Calculated properties

P on Si's site with added H near the interface of nitrided SiO2 on 4H-SiC(11-20) (d = 2.2 Å into 4H-SiC from interface 1) was studied in r2SCAN (remark: one site in one model; a metastable level in HSE06; its depth differs with its charge; the same calculation in HSE06 missed its lab check), where its ε(+2/+1) − E_VBM, 4H-SiC equals 2.09 eV and its ε(+1/0) − E_VBM, 4H-SiC equals 1.45 eV.